Calculated properties

Task: estimate the DFT (r2SCAN) result for YSc3Hf2N6 (space group No. 12).
Answer: occupation n_4d per Y atom 1.6, band center ε_4d − E_F of occupied Y states -4.18 eV, occupation n_3d per Sc atom 1.5, band center ε_3d − E_F of occupied Sc states -3.93 eV, occupation n_5d per Hf atom 2.2 and band center ε_5d − E_F of occupied Hf states -4.68 eV

Task: estimate the r2SCAN+rVV10 result for MnFe2Te3 (space group No. 11).
Answer: occupation n_5p per Te atom 4.6 and band center ε_5p − E_F of occupied Te states -3.22 eV

Task: estimate the r2SCAN+rVV10 result for MoTe4Br (space group P-1).
Answer: occupation n_4p per Br atom 5.5 and Br 4p-band center vs. VBM (occupied states) -2.24 eV

Q: What does DFT (r2SCAN) give for Y5PtAu2 (space group No. 55)?
A: The occupation n_4d per Y atom is 2.1, the band center ε_4d − E_F of occupied Y states is -2.02 eV, the occupation n_5d per Pt atom is 8.9, the band center ε_5d − E_F of occupied Pt states is -3.94 eV, the occupation n_5d per Au atom is 9.5 and the band center ε_5d − E_F of occupied Au states is -5.00 eV.

Task: estimate the DFT (r2SCAN) result for Ag2HfSn (space group No. 123).
Answer: occupation n_5p per Sn atom 3.1 and band center ε_5p − E_F of occupied Sn states -3.12 eV

Task: estimate the r2SCAN+U+rVV10 result for Cs3Rb3VI8 (space group No. 166).
Answer: occupation n_5p per Cs atom 6.0, Cs 5p-band center vs. VBM (occupied states) -7.98 eV, occupation n_4p per Rb atom 6.0, Rb 4p-band center vs. VBM (occupied states) -10.44 eV, occupation n_3d per V atom 3.6 and V 3d-band center vs. VBM (occupied states) -0.53 eV

Task: estimate the r2SCAN+rVV10 result for C9H7ClO2 (space group No. 14).
Answer: occupation n_2p per C atom 2.6, C 2p-band center vs. VBM (occupied states) -3.61 eV, occupation n_1s per H atom 0.7, H 1s-band center vs. VBM (occupied states) -5.72 eV, occupation n_2p per O atom 4.7 and O 2p-band center vs. VBM (occupied states) -3.91 eV

Q: What does DFT (r2SCAN) give for LaNiPdSbAs (space group No. 129)?
A: The occupation n_4s per As atom is 1.6, the band center ε_4s − E_F of occupied As states is -11.54 eV, the occupation n_4p per As atom is 3.6 and the band center ε_4p − E_F of occupied As states is -3.95 eV.

Q: What does DFT (r2SCAN) give for Sr3In2Ge2 (space group No. 71)?
A: The occupation n_4p per Ge atom is 3.7 and the band center ε_4p − E_F of occupied Ge states is -1.89 eV.

Q: What does DFT (r2SCAN) give for BaLaCu2Si2 (space group No. 164)?
A: The occupation n_3d per Cu atom is 9.7, the band center ε_3d − E_F of occupied Cu states is -3.08 eV, the occupation n_3p per Si atom is 3.6 and the band center ε_3p − E_F of occupied Si states is -1.84 eV.

Task: estimate the DFT (r2SCAN) result for SmMoO4Br (space group P-1).
Answer: occupation n_4p per Br atom 5.5 and Br 4p-band center vs. VBM (occupied states) -1.27 eV

Task: estimate the DFT (r2SCAN) result for Ca2RhIr3Ge4 (space group No. 115).
Answer: occupation n_4p per Ge atom 2.9 and band center ε_4p − E_F of occupied Ge states -4.06 eV

Task: estimate the DFT (r2SCAN) result for Sr2AuSi (space group No. 38).
Answer: occupation n_5d per Au atom 9.7, band center ε_5d − E_F of occupied Au states -5.08 eV, occupation n_3p per Si atom 3.9 and band center ε_3p − E_F of occupied Si states -2.01 eV

Task: estimate the DFT (r2SCAN) result for Mn2ZnN (space group No. 160).
Answer: occupation n_3d per Mn atom 5.5, band center ε_3d − E_F of occupied Mn states -3.27 eV, occupation n_3d per Zn atom 10, band center ε_3d − E_F of occupied Zn states -7.51 eV, occupation n_2p per N atom 4.4 and band center ε_2p − E_F of occupied N states -5.57 eV

Q: What does DFT (r2SCAN) give for NiSc7Cl12 (space group R-3)?
A: The occupation n_3d per Ni atom is 8.7, the Ni 3d-band center vs. VBM (occupied states) is -3.05 eV, the occupation n_3d per Sc atom is 1.7, the Sc 3d-band center vs. VBM (occupied states) is -3.01 eV, the occupation n_3p per Cl atom is 5.5 and the Cl 3p-band center vs. VBM (occupied states) is -5.92 eV.

Q: What does DFT (r2SCAN) give for LaYNi4In2 (space group Pmm2)?
A: The occupation n_5d per La atom is 2.5, the band center ε_5d − E_F of occupied La states is -2.55 eV, the occupation n_4f per La atom is 0.2, the band center ε_4f − E_F of occupied La states is -1.70 eV, the occupation n_4d per Y atom is 2.1 and the band center ε_4d − E_F of occupied Y states is -2.48 eV.